## rutile hafnium(IV) oxide, (001) slab, 8.0 Å thick film
RPBE results
VBM depth below vacuum: 5.02 eV

## tetragonal scheelite BiVO4 (I41/a), (001) surface, 8.7 Å film
DFT (PBE) results
VBM depth below vacuum: 7.15 eV

## PbBr2 (plumbous bromide), atomically thin sheet
DFT (PBEsol) results
VBM depth below vacuum: 6.84 eV

## ordered In0.4Ga0.2Al0.4P (#160), (11-20) slab, 4.0 Å thick film
DFT (PBEsol) results
VBM depth below vacuum: 5.71 eV

## Sn (elemental tin) (#194), (0001) slab, 3.8 Å layer with hydrogen surface passivation
DFT (PBEsol) results
VBM depth below vacuum: 4.91 eV

## As2Se3 (C2/m), sheet, 3 layers
PBE+D3(BJ) results
VBM depth below vacuum: 5.13 eV

## Hf2ZrS2Se4 (#8), atomically thin sheet, 1-layer
PBE+D3(BJ) results
VBM depth below vacuum: 5.63 eV

## TiS2 (P63/mmc), sheet, 2 layers
PBE+D3(BJ) results
VBM depth below vacuum: 6.48 eV

## ordered Ga0.5In0.5P0.5Sb0.5 (#160), (11-20) slab, 8.5 Å thick film
DFT-LDA results
VBM depth below vacuum: 5.08 eV

## GeSb2SeTe3 (#160), atomically thin sheet, 1-layer
LAK results
remark: doubtful
VBM depth below vacuum: 5.03 eV

## orthorhombic zinc germanium dinitride, (100) slab, 8.1 Å thick film
HSE06@PBE results
VBM depth below vacuum: 6.36 eV

## ordered Mg0.5Zn0.5Se (#156), (11-20) slab, 8.3 Å thick film
PBE+D3(BJ) results
VBM depth below vacuum: 6.07 eV

## ordered W0.5Mo0.5Se2, atomically thin sheet
DFT (r2SCAN) results
VBM depth below vacuum: 5.45 eV

## β-trisilicon tetranitride (#176), (0001) slab, 4.4 Å thick film
DFT (PBE) results
VBM depth below vacuum: 5.96 eV

## Ga2NP (#156), (11-20) slab, 5.3 Å thick film
DFT (r2SCAN) results
VBM depth below vacuum: 5.61 eV

## ordered GeBiIn0.5Ga0.5Se4, atomically thin sheet
DFT (r2SCAN) results
remark: doubtful
VBM depth below vacuum: 5.59 eV

## ordered In0.5Al0.5P0.5As0.5 (#156), (11-20) slab, 6.2 Å thick film
DFT (PBE) results
VBM depth below vacuum: 5.39 eV

## PtS (platinous sulfide) (#131), (101) slab, 15.3 Å thick film
PBE0@PBE results
VBM depth below vacuum: 6.75 eV

## Ba2ScTaS6 (#148), (11-20) slab, 3.5 Å thick film
DFT (PBE) results
VBM depth below vacuum: 5.38 eV

## ordered Ga0.5Al0.5P0.5Sb0.5 (#160), (11-20) slab, 4.2 Å thick film
DFT (PBE) results
VBM depth below vacuum: 5.39 eV

## SrSnS3 (Pnma), (010) surface, 7.7 Å film
DFT (PBEsol) results
VBM depth below vacuum: 5.49 eV

## Sc2Se3 (scandium sesquiselenide) (#62), (010) slab, 5.7 Å thick film
DFT (r2SCAN) results
VBM depth below vacuum: 6.18 eV

## 2H-Si0.5Ge0.5, (11-20) slab, 9.8 Å layer with hydrogen surface passivation
DFT (r2SCAN) results
VBM depth below vacuum: 4.72 eV

## ordered Ge0.5Si0.5O2 (#65), (100) slab, 12.3 Å thick film
DFT (PBEsol) results
VBM depth below vacuum: 8.08 eV

## Ga2S2Se (#44), (100) slab, 3.7 Å thick film
PBEsol+D3(BJ) results
VBM depth below vacuum: 6.10 eV

## ordered SrZr0.5Ti0.5O3 (#87), (100) slab, 11.2 Å thick film
DFT (PBEsol) results
VBM depth below vacuum: 6.18 eV

## Rb2SiF6 (rubidium silicofluoride) (#225), (110) slab, 12.2 Å thick film
DFT (r2SCAN) results
VBM depth below vacuum: 8.51 eV

## MgCd2S2Se (#156), (11-20) slab, 8.4 Å thick film
HSE06@PBE results
VBM depth below vacuum: 6.78 eV

## zinc-blende AlP (F-43m), (110) surface, 7.8 Å film
HSE06@PBE results
VBM depth below vacuum: 6.25 eV

## β-trigermanium tetranitride, (0001) slab, 4.7 Å thick film
DFT (PBE) results
VBM depth below vacuum: 6.10 eV

## SrMg2Bi2 (#164), (11-20) slab, 7.2 Å thick film
DFT (PBEsol) results
VBM depth below vacuum: 4.16 eV

## zinc-blende SnC (F-43m), (110) surface, 5.3 Å film, hydrogen-capped
PBE+D3(BJ) results
VBM depth below vacuum: 4.70 eV